With DFT-r2SCAN, we obtain for MgSnN₂ (magnesium tin nitride) (#33) a slope of Eg(T) at T = 300 K of -0.39 meV/K, a ΔEg(ZPR) of -208 meV, an Eg(300 K) − Eg(static lattice) of -271 meV, a change in band gap from 0 to 300 K of -63 meV and an average electronic dielectric constant of 5.50.
Calculations on CuAu-type In₀.₅Ga₀.₅As with DFT-r2SCAN yield a thermal-expansion term (dE_g/dT)_TE at 300 K of -0.13 meV/K, a zero-point lattice expansion (ZPLE) contribution to the band gap ZPR of -24 meV and a thermal expansion (TE) correction to the static-lattice bandgap at 300 K of -49 meV.